Computed values

With r2SCAN, we obtain for the (010) face of orthorhombic RuSb in Pnma, no. 62 (slab thickness = 3.8 Å) an E_surf of 0.96 J/m2. Calculations on the (110) face of B2 uranium monoarsenide (slab thickness = 7.3 Å) with r2SCAN (remark: doubtful: it includes the strain energy of another functional's geometry) yield an E_surf of 0.89 J/m2. With HSE06, we obtain for the (110) face of orthorhombic BaPtPdAl2 in Cmme, no. 67 (slab thickness = 4.5 Å) (remark: doubtful: it includes the strain energy of another functional's geometry) an E_surf of 0.76 J/m2. Calculations on the (100) face of tetragonal CoPt2Cu in I4/mmm, no. 139 (slab thickness = 5.7 Å) with PET-OMat-S (machine-learned potential) yield an E_surf of 1.98 J/m2. With HSE06, we obtain for the (010) face of monoclinic Tl2PdHgCl6 in C2/m, no. 12 (slab thickness = 10.2 Å) an E_surf of 0.13 J/m2. Calculations on the (100) surface of CdZn4S5 in Imm2 (7.7 Å film) with HISS (remark: doubtful: it includes the strain energy of another functional's geometry) yield an E_surf of 0.48 J/m2. With r2SCAN+rVV10, we obtain for the (100) face of monoclinic lead(IV) oxide in C2/m, no. 12 (slab thickness = 7.8 Å) an E_surf of 0.96 J/m2. Calculations on the (100) face of tetragonal YbCuAs2 in P4/nmm, no. 129 (slab thickness = 5.8 Å) with HSEsol (remark: doubtful: it includes the strain energy of another functional's geometry) yield an E_surf of 1.26 J/m2. With MACE-MPA-0 (machine-learned potential), we obtain for the (101) surface of CaNi2Cu4 in I4/mmm (11.3 Å film) an E_surf of 1.40 J/m2. Calculations on the (11-20) face of rhombohedral Ti2Nb2C3N in R-3m, no. 166 (slab thickness = 6.2 Å) with HSE06 (remark: doubtful: it includes the strain energy of another functional's geometry) yield an E_surf of 3.38 J/m2. With HISS, we obtain for the (010) surface of Sc2S3 in Fddd (7.7 Å film) (remark: doubtful: it includes the strain energy of another functional's geometry) an E_surf of 0.56 J/m2. Calculations on the (110) face of tetragonal YSc4Pd5 in P4/mmm, no. 123 (slab thickness = 4.7 Å) with PET-OMAD-S (machine-learned potential) yield an E_surf of 1.10 J/m2. Calculations on the (10-10) face of hexagonal MgIrGe in P-62m, no. 189 (slab thickness = 22.8 Å) with r2SCAN yield an E_surf of 1.73 J/m2. With r2SCAN, we obtain for the (001) face of orthorhombic Ti5MoMn6 in Immm, no. 71 (slab thickness = 12.5 Å) (remark: doubtful) an E_surf of 1.81 J/m2. Calculations on the (001) face of orthorhombic Au3In in Pmmn, no. 59 (slab thickness = 20.5 Å) with r2SCAN yield an E_surf of 0.64 J/m2. With r2SCAN, we obtain for the (11-20) face of trigonal YScCu2O4 in P-3m1, no. 164 (slab thickness = 8.4 Å) an E_surf of 1.05 J/m2. Calculations on the (010) face of monoclinic Hf2N2O in P21/m, no. 11 (slab thickness = 3.4 Å) with SevenNet-l3i5 (machine-learned potential) yield an E_surf of 1.16 J/m2. With N12, we obtain for the (10-10) face of hexagonal RhIn2 in P-62m, no. 189 (slab thickness = 12.8 Å) (remark: doubtful: it includes the strain energy of another functional's geometry) an E_surf of 1.10 J/m2. Calculations on the (100) face of tetragonal Ni4Cu3 in I4/mmm, no. 139 (slab thickness = 6.2 Å) with HSE06 (remark: doubtful: it includes the strain energy of another functional's geometry) yield an E_surf of 1.30 J/m2. With PBEsol+SOC, we obtain for the (100) face of tetragonal WCo2Pt in I-4m2, no. 119 (slab thickness = 3.7 Å) (remark: doubtful: it includes the strain energy of another functional's geometry) an E_surf of 3.26 J/m2. Calculations on the (10-10) face of rhombohedral MgTiN2 in R-3m, no. 166 (slab thickness = 6.1 Å) with r2SCAN+D3(BJ) yield an E_surf of 4.30 J/m2. Calculations on the (100) face of orthorhombic TaFeSi in Pnma, no. 62 (slab thickness = 6.1 Å) with PET-OMat-S (machine-learned potential) yield an E_surf of 2.97 J/m2. Calculations on the (010) surface of Sc2GaAlN4 in C2/m (7.7 Å film) with HISS (remark: doubtful: it includes the strain energy of another functional's geometry) yield an E_surf of 2.85 J/m2. Calculations on the (100) face of orthorhombic ZrPd2Cu in Pmmn, no. 59 (slab thickness = 6.8 Å) with rev-vdW-DF2 (remark: doubtful: it includes the strain energy of another functional's geometry) yield an E_surf of 1.76 J/m2.